Computed values

## bare Cu(111), bis(cyclopentadienyl)dimethylhafnium adsorbed on a full inhibitor layer of 3-hexyne (bound by hexyne → C6H9* + ½ H2; 2.7 per nm²), 1.48 nm² cell
rev-vdW-DF2//r²SCAN+rVV10 results
remark: not checked against measurements
molecular adsorption energy (negative if bound): -0.50 eV